First-principles data

tetragonal CSi₅N₈ (I-4) by PBE0@PBE => calculated bandgap energy 4.4 eV